Computed values

low-density a-InGaZnO4 model with ρ = 5.53 g·cm⁻³, O atom (bonded to 2 In and 1 Ga; 2.95 Å from the defect) at interstitial H (charge +1; as a hydroxyl; nearest metals Zn at 2.3 Å, Ga at 2.5 Å, In at 2.6 Å, Zn at 2.8 Å and In at 2.9 Å)
functional: HSE06 on r2SCAN geometries
remark: such values missed their lab check; a learned potential made the glass
¹⁷O quadrupole coupling C_Q (eQV_zz/h): 4.88 MHz